Calculations on a Zn atom (bonded to 4 O at 1.94 to 2.07 Å) in a-In-Zn-O (cation ratio In:Zn = 1:1) (defect-free, quenched sample 4) with LAK on r2SCAN geometries (remark: such values missed their lab check; a learned potential made the glass) yield a quadrupole coupling C_Q of ⁶⁷Zn of 13.3 MHz.

With r2SCAN with semicore states, we obtain for a Zn atom (bonded to 3 O at 1.90 to 1.92 Å) in a-InGaZnO (In:Ga:Zn = 4:1:1) (defect-free, quenched sample 2) (remark: such values missed their lab check; a learned potential made the glass) a quadrupole coupling C_Q of ⁶⁷Zn of 53.0 MHz.

Calculations on a Zn atom (bonded to 5 O; to 4 O without the defect; 3.09 Å from the defect) at an O vacancy (charge 0; the missing O was bonded to 2 In, 1 Ga and 1 Zn; nearest metals Zn at 1.5 Å, In at 1.9 Å, Ga at 2.5 Å, In at 2.6 Å and Zn at 3.1 Å) in a-InGaZnO (In:Ga:Zn = 2:1:2) with r2SCAN meta-GGA (remark: such values missed their lab check; a learned potential made the glass) yield a quadrupole coupling C_Q of ⁶⁷Zn of 16.9 MHz and a field-gradient asymmetry η of 0.85.

Calculations on a Zn atom (bonded to 6 O; 3.84 Å from the defect) at an O vacancy holding two H (charge 0; as two H on metals; the missing O was bonded to 1 In, 1 Ga and 2 Zn; nearest metals Ga at 1.8 Å, Zn at 2.0 Å, In at 2.2 Å, Zn at 2.3 Å and In at 3.6 Å) in a-InGaZnO4 cooled at a rate of 270 × 10¹² K/s with LAK on r2SCAN geometries (remark: such values missed their lab check; a learned potential made the glass) yield a quadrupole coupling C_Q of ⁶⁷Zn of -15.4 MHz.

With r2SCAN meta-GGA, we obtain for a Zn atom (bonded to 4 O; to 5 O without the defect; 3.99 Å from the defect) at an O vacancy (charge +2; the missing O was bonded to 4 Zn; nearest metals Zn at 1.9 Å, Zn at 2.4 Å, Zn at 2.7 Å, Zn at 2.8 Å and Ga at 3.1 Å) in a-Ga-Zn-O (cation ratio Ga:Zn = 1:5) (remark: such values missed their lab check; a learned potential made the glass; includes a lasting rearrangement of the glass; the sign means little, as η is near 1) a quadrupole coupling C_Q of ⁶⁷Zn of 20.4 MHz and a field-gradient asymmetry η of 0.92.

Calculations on a Zn atom (bonded to 5 O; 4.00 Å from the defect) at an O vacancy (charge +2; the missing O was bonded to 1 In and 3 Zn; nearest metals Zn at 2.0 Å, In at 2.3 Å, Zn at 2.4 Å, Zn at 2.5 Å and In at 3.6 Å) in amorphous In-Ga-Zn oxide (In:Ga:Zn = 5:1:6) with LAK on r2SCAN geometries (remark: such values missed their lab check; a learned potential made the glass) yield a quadrupole coupling C_Q of ⁶⁷Zn of 22.0 MHz.

Calculations on a Zn atom (bonded to 4 O; 3.40 Å from the defect) at an O vacancy holding two H (charge +2; as one H on metal and a hydroxyl; the missing O was bonded to 1 Ga and 3 Zn; nearest metals Ga at 1.9 Å, Zn at 1.9 Å, Zn at 2.1 Å, Zn at 2.8 Å and Zn at 3.3 Å) in amorphous Ga-Zn oxide (Ga:Zn = 1:2) with LAK on r2SCAN geometries (remark: such values missed their lab check; a learned potential made the glass) yield a quadrupole coupling C_Q of ⁶⁷Zn of -14.0 MHz.

With HSE06 on r2SCAN geometries, we obtain for a Zn atom (bonded to 4 O at 1.89 to 2.05 Å) (the lower in coupling of 2 such) in a-Ga-Zn-O (cation ratio Ga:Zn = 1:1) (defect-free, quenched sample 1) (remark: such values missed their lab check; a learned potential made the glass; the sign means little, as η is near 1) a quadrupole coupling C_Q of ⁶⁷Zn of -21.6 MHz.

Calculations on a Zn atom (bonded to 4 O; 3.84 Å from the defect) at interstitial H (charge -1; as a hydroxyl; nearest metals Ga at 2.4 Å, Zn at 2.6 Å, In at 3.0 Å, Ga at 3.1 Å and Zn at 3.3 Å) in a-InGaZnO (In:Ga:Zn = 1:3:2) with r2SCAN meta-GGA (remark: such values missed their lab check; a learned potential made the glass; metals trap two of the electrons, and in HSE06 such forms are almost never as stable as charge +1; includes a lasting rearrangement of the glass) yield a quadrupole coupling C_Q of ⁶⁷Zn of 21.1 MHz and a field-gradient asymmetry η of 0.58.

Calculations on a Zn atom (bonded to 4 O; 3.56 Å from the defect) at interstitial H (charge -1; as H on metal; nearest metals Zn at 1.7 Å, In at 1.9 Å, Ga at 2.9 Å, Zn at 3.4 Å and Zn at 3.5 Å) in a-InGaZnO (In:Ga:Zn = 1:1:2) with HSE06 on r2SCAN geometries (remark: such values missed their lab check; a learned potential made the glass; usually not the lowest form at this charge) yield a quadrupole coupling C_Q of ⁶⁷Zn of -21.2 MHz.

With r2SCAN meta-GGA, we obtain for a Zn atom (bonded to 4 O; 2.52 Å from the defect) at an O vacancy holding two H (charge +2; as one H on metal and a hydroxyl; the missing O was bonded to 1 Ga and 3 Zn; nearest metals Ga at 1.8 Å, Zn at 2.1 Å, Zn at 2.3 Å, Zn at 2.8 Å and Zn at 3.3 Å) in a-InGaZnO (In:Ga:Zn = 1:3:6) (remark: such values missed their lab check; a learned potential made the glass; the structure isn't a minimum in HSE06) a quadrupole coupling C_Q of ⁶⁷Zn of 30.1 MHz and a field-gradient asymmetry η of 0.68.

Calculations on a Zn atom (bonded to 6 O; to 4 O without the defect; 3.81 Å from the defect) at an O vacancy holding one H (charge +1; as H on metal; the missing O was bonded to 3 In and 1 Zn; nearest metals Zn at 1.9 Å, In at 2.2 Å, In at 2.4 Å, In at 2.6 Å and In at 3.5 Å) in a-InGaZnO (In:Ga:Zn = 2:1:1) with r2SCAN meta-GGA (remark: such values missed their lab check; a learned potential made the glass) yield a quadrupole coupling C_Q of ⁶⁷Zn of 16.5 MHz and a field-gradient asymmetry η of 0.83.

With HSE06 on r2SCAN geometries, we obtain for a Zn atom (bonded to 3 O; to 4 O without the defect; 1.76 Å from the defect) at an O vacancy (charge 0; the missing O was bonded to 1 In and 3 Zn; nearest metals Zn at 1.7 Å, Zn at 1.8 Å, In at 2.0 Å, Zn at 2.4 Å and In at 3.3 Å) in amorphous In-Zn oxide (In:Zn = 1:3) (remark: such values missed their lab check; a learned potential made the glass) a quadrupole coupling C_Q of ⁶⁷Zn of 12.8 MHz.

With HSE06 on r2SCAN geometries, we obtain for a Zn atom (bonded to 6 O; to 5 O without the defect; 3.64 Å from the defect) at an O vacancy (charge +2; the missing O was bonded to 2 In, 1 Ga and 1 Zn; nearest metals Ga at 2.0 Å, In at 2.1 Å, In at 2.5 Å, Zn at 2.6 Å and Zn at 3.2 Å) in a-InGaZnO (In:Ga:Zn = 4:2:3) (remark: such values missed their lab check; a learned potential made the glass; the sign means little, as η is near 1) a quadrupole coupling C_Q of ⁶⁷Zn of -10.8 MHz.

Calculations on a Zn atom (bonded to 4 O at 1.88 to 2.08 Å) in a-InGaZnO (In:Ga:Zn = 1:1:4) (defect-free, quenched sample 4) with r2SCAN meta-GGA (remark: such values missed their lab check; a learned potential made the glass) yield a quadrupole coupling C_Q of ⁶⁷Zn of 32.8 MHz and a field-gradient asymmetry η of 0.84.

Calculations on a Zn atom (bonded to 4 O at 1.95 to 2.00 Å) in a-In-Zn-O (cation ratio In:Zn = 2:1) (defect-free, quenched sample 2) with LAK on r2SCAN geometries (remark: such values missed their lab check; a learned potential made the glass) yield a quadrupole coupling C_Q of ⁶⁷Zn of -18.2 MHz.

With r2SCAN meta-GGA, we obtain for a Zn atom (bonded to 4 O; 3.43 Å from the defect) at an O vacancy holding two H (charge +2; as one H on metal and a hydroxyl; the missing O was bonded to 2 In, 1 Ga and 1 Zn; nearest metals Ga at 1.9 Å, Zn at 2.4 Å, In at 2.7 Å, In at 3.0 Å and In at 3.7 Å) in a-InGaZnO (In:Ga:Zn = 3:2:1) (remark: such values missed their lab check; a learned potential made the glass) a quadrupole coupling C_Q of ⁶⁷Zn of 33.6 MHz and a field-gradient asymmetry η of 0.60.

With HSE06 on r2SCAN geometries, we obtain for a Zn atom (bonded to 4 O; 3.56 Å from the defect) at an O vacancy holding two H (charge +2; as one H on metal and a hydroxyl; the missing O was bonded to 3 Ga; nearest metals Ga at 1.8 Å, Ga at 1.9 Å, Ga at 2.2 Å, Ga at 3.4 Å and Ga at 3.7 Å) in a-Ga-Zn-O (cation ratio Ga:Zn = 5:1) (remark: such values missed their lab check; a learned potential made the glass) a quadrupole coupling C_Q of ⁶⁷Zn of 32.4 MHz.

With LAK on r2SCAN geometries, we obtain for a Zn atom (with a share of the trapped electrons; neighbours O at 1.97, 1.97 and 2.03 Å; nearest metal In at 2.56 Å; 4.59 Å from the defect) at interstitial H (charge -1; as a hydroxyl; nearest metals Zn at 2.7 Å, In at 2.8 Å, In at 2.8 Å, In at 2.8 Å and Zn at 2.9 Å) in a-InGaZnO (In:Ga:Zn = 5:1:3) (remark: such values missed their lab check; a learned potential made the glass; it may ionize in a larger cell; metals trap two of the electrons, and in HSE06 such forms are almost never as stable as charge +1; includes a lasting rearrangement of the glass) a quadrupole coupling C_Q of ⁶⁷Zn of 18.4 MHz and a field-gradient asymmetry η of 0.07.

With LAK on r2SCAN geometries, we obtain for a Zn atom (bonded to 4 O at 1.93 to 2.04 Å) in a-In-Zn-O (cation ratio In:Zn = 1:2) (defect-free, quenched sample 1) (remark: such values missed their lab check; a learned potential made the glass) a quadrupole coupling C_Q of ⁶⁷Zn of 32.7 MHz.

Calculations on a Zn atom (with a share of the trapped electrons; neighbours O at 1.96, 2.01 and 2.07 Å; nearest metal In at 2.59 Å; 3.77 Å from the defect) at an O vacancy holding one H (charge -1; as H on metal; the missing O was bonded to 2 In and 2 Zn; nearest metals Zn at 1.9 Å, In at 1.9 Å, Zn at 2.3 Å, In at 2.6 Å and Zn at 3.7 Å) in a-InGaZnO (In:Ga:Zn = 2:1:3) with HSE06 on r2SCAN geometries (remark: such values missed their lab check; a learned potential made the glass; it may ionize in a larger cell; metals trap two of the electrons, and in HSE06 such forms are almost never as stable as charge +1) yield a quadrupole coupling C_Q of ⁶⁷Zn of 15.4 MHz and a field-gradient asymmetry η of 0.38.

Calculations on a Zn atom (bonded to 4 O; 3.31 Å from the defect) at interstitial H (charge -1; as a hydroxyl; nearest metals Zn at 2.3 Å, Ga at 2.4 Å, Zn at 2.9 Å, In at 2.9 Å and Ga at 3.0 Å) in a-InGaZnO (In:Ga:Zn = 1:2:1) with r2SCAN meta-GGA (remark: such values missed their lab check; a learned potential made the glass; metals trap two of the electrons, and in HSE06 such forms are almost never as stable as charge +1; includes a lasting rearrangement of the glass) yield a quadrupole coupling C_Q of ⁶⁷Zn of 30.1 MHz and a field-gradient asymmetry η of 0.52.